Task: estimate the r²SCAN+D3(BJ) result for a nanosheet of CdHgCl4 (C2/m) (2 layers).
Answer: computed band gap 3.0 eV

Task: estimate the PBE result for the LaMnSi2 (0 0 1) surface (Cmcm) (6.0 Å film).
Answer: density of states within about 0.2 eV of the Fermi level 0.517 states/eV per atom, spin polarisation near the Fermi level -31.92 % and largest spin moment on one atom 2.987 μB